Crystal & Symmetry & Case & Functional & Result \\
\hline
Al₃Ru₂ & I4/mmm, No. 139 & La dopant on an Al site, the lowest of the inequivalent sites & r²SCAN & partial charge on lanthanum from Bader analysis 0.92 e; La magnetic moment 0 Bohr magnetons; trace of the relaxation volume tensor 17.2 Å^3; nearest La–Ru separation 2.74 Å; nearest La–Al separation 2.93 Å \\
AlTi₂N & P6₃/mmc, No. 194 & La dopant on an Al site & r²SCAN & partial charge on lanthanum from Bader analysis -0.15 e; La magnetic moment 0 Bohr magnetons; trace of the relaxation volume tensor 11.5 Å^3; nearest La–Ti separation 2.86 Å; nearest La–Al separation 3.11 Å \\
A-type lanthanum sesquioxide & - & vacancy–Hf complex (V(La)–Hf(La)), charge -2, on the O site with 4 La at 2.37 to 2.45 Å & r²SCAN & Bader effective charge of an individual La atom at a distance of 3.1 Å from the defect center 2.08 e; average partial charge from Bader analysis of 2 oxygen atoms 3.5 Å away from the defect center -1.40 e; Bader effective charge of an individual La atom at a distance of 3.6 Å from the defect center 2.07 e; Bader effective charge of an individual O atom at a distance of 3.8 Å from the defect center -1.41 e; Bader effective charge of an individual O atom at a distance of 3.9 Å from the defect center -1.34 e; Bader effective charge of an individual O atom at a distance of 4.0 Å from the defect center -1.43 e \\
titanium diboride & P6/mmm, No. 191 & vacancy-assisted La migration, on Ti's site, paired with a vacancy of Ti & r²SCAN & lanthanum Bader net charge in the minimum-energy state 1.21 e; local magnetic moment on La in the most stable configuration 0 Bohr magnetons; relaxation volume in the lowest-energy state 15.7 Å^3; d_min(La-B) in the lowest-energy configuration 2.46 Å; d_min(La-Ti) in the lowest-energy configuration 2.97 Å \\